{"compound": "PbSi₅C₃Ge₃", "space_group": "No. 6", "method": "WC", "remark": "doubtful: it includes the strain energy of another functional's geometry", "E_f [eV per atom]": 0.30}